Computed values

LaBi2ScO6 [R3] | PET-OMat-S (machine-learned potential) | shear modulus (Hill average): 23.01 GPa | Young's modulus (Hill average): 62.83 GPa | elastic constant C11: 127.7 GPa | elastic constant C12: 92.22 GPa | elastic constant C13: 43.15 GPa | elastic constant C33: 106.2 GPa
In2S2Se [P-3m1] | PBE+D3(BJ) | density of states within about 0.2 eV of the Fermi level: 0.368 states/eV per atom